Crystal & Space group & System & Theory & Remark & Result \\
\hline
zinc-blende GeSi & - & boron in an interstitial position, an ordered alloy, charge 0, spin 1/2, about Cs symmetry, nucleus: B with 2 Si at 1.95 to 1.96 Å and 1 Ge at 1.98 Å, part of the defect, 1.98 Å from the atom with the most spin & DD-PBE0 on HSE06 geometries & this charge is never the stable one & nuclear quadrupole coupling constant of ¹¹B 4.43 MHz; spin density integrated over the atom's Voronoi cell 0.015 electrons \\
amorphous In-Ga-Zn oxide (In:Ga:Zn = 3:1:2) & - & Zn atom (bonded to 3 O at 1.86 to 2.18 Å), defect-free, quenched sample 3 & HSE06 on r²SCAN geometries & such values missed their lab check; a learned potential made the glass & ⁶⁷Zn quadrupole coupling constant (C_Q) -47.1 MHz \\
a-Si3N4 slab terminated by NH2 (4.3 nm⁻²) and NH (4.3 nm⁻²) & - & Mo(CO)6 adsorbed on a full inhibitor layer of CF3COOH (bound by CF3COOH + NH2* → C2O2F3* + NH3; 3.4 per nm²), less one molecule per cell,, cell footprint 1.16 nm², gas pressure set to 10 Pa & transition-state theory on optB88-vdW//r²SCAN+rVV10 & not checked against measurements; one patch of a glass that a learned potential made; the slab has a lower form; with estimated vibrations & log10(equilibrium coverage) of the molecularly adsorbed species at 250 °C, as a fraction of sites and with reactions neglected -5.2 \\
titanium nitride & Fm-3m & H trapped at a vacancy of Ti & r²SCAN+rVV10 on rescaled r²SCAN geometries & not checked against measurements & log₁₀(N_vac/N_host) for a trapped H fraction of 0.5 at T = 100 °C -25.4; log₁₀(N_vac/N_host) for a trapped H fraction of 0.5 at T = 400 °C -14.5; log₁₀(N_vac/N_host) for a trapped H fraction of 0.5 at T = 800 °C -9.4 \\
solid Zr(thd)3(NO3) & - & ordered model of a disordered molecular solid, space group P-1, 2 formula units in the primitive cell, assumed isostructural with the hafnium analog & rev-vdW-DF2 & - & mean Zr–O bond distance 2.204 Å; closest approach of oxygen and hydrogen atoms in different molecules 2.47 Å; closest approach of carbon and hydrogen atoms in different molecules 2.81 Å; nearest C–C distance between neighbouring molecules 3.38 Å; closest approach of zirconium and carbon atoms in different molecules 4.31 Å \\
AlMe3 adsorbed on GaN(0001), with OH on three in four of the top Ga atoms and H2O on the rest & - & coverage 0.95 × 10¹⁴ cm⁻², molecular state & HSE06-D3//r²SCAN+rVV10 & not checked against measurements; the slab has an unscreened polarization field; counts from the monomer, though the vapour can be largely dimers; the surface is metastable, as it has a lower form; at best metastable, as a reacted form is lower in r2SCAN+rVV10 & adsorption energy, defined as E(adsorbate/surface) − E(surface) − E(free adsorbate) -1.37 eV \\
electron-impact cracking of ZrI2 gas to ZrI⁺ + I + 2e⁻ & - & - & B2GP-PLYP-D3(BJ)//ωB97X-D3(BJ) & not checked against measurements & thermochemical reaction threshold ΔE(0 K) 10.39 eV \\
*CH3CH2OH → *CH2CH2OH + *H on Mo(110) predosed with bromine to 5.3 atoms nm⁻² & - & A = 1.12 nm² & rev-vdW-DF2 & - & stretched C-H bond length in the TS geometry (bond breaking) 1.54 Å; abs(ν_imag) at the TS, rigid slab 965 1/cm; net Bader charge on the adsorbate in the activated complex -0.39 e; zero-point energy correction to the forward activation energy -0.15 eV \\
gaseous CuCl(PMe3) & - & name: chloro(trimethylphosphine)copper & ωB97X-D3(BJ) & - & internuclear separation R(Cu–Cl) 2.107 Å; internuclear separation R(Cu–P) 2.173 Å; Cl–Cu–P valence angle 180 ° \\
GeNi2Sr & P63/mmc & orientation-averaged, single crystal, diffuse surface scattering (p = 0) & PBEsol + a Boltzmann size-effect model & not checked against measurements; its bulk resistivity comes from a calculation that missed its lab check & 295 K resistivity of a square nanowire, 5 nm × 5 nm cross-section 116 uOhm cm; 295 K resistivity of a square nanowire, 10 nm × 10 nm cross-section 72.0 uOhm cm; 295 K resistivity of a square nanowire, 20 nm × 20 nm cross-section 50.2 uOhm cm; 295 K resistivity of a square nanowire, 50 nm × 50 nm cross-section 38.1 uOhm cm \\
clean ruthenium (0001) surface & - & reaction SiMe2Cl2 → SiC2H6* + Cl* + Cl* (in which further bonds part too; SiMe2Cl2 = dichlorodimethylsilane), supercell area of 1.01 nm² & RPBE//r²SCAN+rVV10 & r2SCAN+rVV10 missed its lab check on barriers & reaction barrier from the adsorbed state 0.68 eV; transition-state energy referenced to the reactants at infinite separation 1.21 eV \\
In-Ga-O in the amorphous phase (In:Ga at. ratio 3:1) & - & In atom (bonded to 5 O; 2.59 Å from the defect) at interstitial H (charge +1; as a hydroxyl; nearest metals In at 2.6 Å, In at 2.6 Å, Ga at 2.8 Å, In at 2.8 Å and In at 3.2 Å) & r2SCAN meta-GGA & such values missed their lab check, which had only other elements; a learned potential made the glass; includes a lasting rearrangement of the glass & C_Q (e²qQ/h) of ¹¹⁵In -113 MHz; EFG tensor asymmetry 0.32 \\